Simulation summary

MgScPtAu (F-43m), substitutional Cd impurity at the Au site (CdAu), sublattice concentration 1/16 / HSE12 / N(E) within ~0.4 eV of E_F: 0.379 states/eV per atom
ordered Zr0.625Ti0.375N (Cmm2), neutral missing Ti atom (VTi) (site 1 of 2), 32-atom supercell / HSE06 / N(E) within ~0.4 eV of E_F: 0.265 states/eV per atom
TaIr (Pmma), Nb substituting for Ir (site 1 of 2), 1 in 12 / LDA / N(E) within ~0.4 eV of E_F: 0.793 states/eV per atom
La5Si2Sb (Fmmm), Ge substituting for Si, 1 in 8 / HSEsol+SOC / N(E) within ~0.4 eV of E_F: 0.942 states/eV per atom
LaRhAl11 (P-1) / WC / N(E) within ~0.4 eV of E_F: 0.414 states/eV per atom
LaCuCoP2 (I-4m2) / v2-sregTM / N(E) within ~0.4 eV of E_F: 0.600 states/eV per atom
Co2FeSi (Fm-3m), Pd substituting for Si, 1 in 8 / r²SCAN (remark: doubtful: two programs disagree under PBEsol) / N(E) within ~0.4 eV of E_F: 0.308 states/eV per atom
V6CuP (P3) / PBEsol / N(E) within ~0.4 eV of E_F: 1.128 states/eV per atom
NiAs-type PtSn (P6_3/mmc), substitutional Mn impurity at the Pt site (MnPt), 6.25% Mn-doped / PBEsol / N(E) within ~0.4 eV of E_F: 0.403 states/eV per atom / DOS spin polarization near E_F: -5.22 % / net spin magnetic moment per cell: 2.567 Bohr magnetons / maximum local spin moment: 2.845 Bohr magnetons
cubic BaFeO3 (Pm-3m), Se substituting for O, 16.7% Se / PBEsol / N(E) within ~0.4 eV of E_F: 0.301 states/eV per atom / DOS spin polarization near E_F: -22.02 % / net spin magnetic moment per cell: 7.89 Bohr magnetons / maximum local spin moment: 2.811 Bohr magnetons
Ca3MgPd8 (Cm) / PBEsol / N(E) within ~0.4 eV of E_F: 0.538 states/eV per atom
Sc3Zr3MnSb2 (P-62m) / PBEsol (remark: doubtful: it relaxed to a cell whose proportions differ from the given one's by over 8%) / N(E) within ~0.4 eV of E_F: 1.102 states/eV per atom / DOS spin polarization near E_F: 2.62 % / maximum local spin moment: 0.793 Bohr magnetons
BaNi3Zn2 (P6/mmm), substitutional Ga impurity at the Zn site (GaZn), 16.7% Ga-doped / HSE06 / N(E) within ~0.4 eV of E_F: 0.321 states/eV per atom
CaZn2AlSi (I-4m2) / r²SCAN / N(E) within ~0.4 eV of E_F: 0.204 states/eV per atom
Hf6CoGa2 (P-62m), Mo substituting for Hf (13-fold site), 8.33% Mo / optB88-vdW / N(E) within ~0.4 eV of E_F: 0.885 states/eV per atom
Hf2AlGe4 (P-4m2), substitutional W impurity at the Hf site (WHf), sublattice concentration 1/8 / r²SCAN / N(E) within ~0.4 eV of E_F: 0.263 states/eV per atom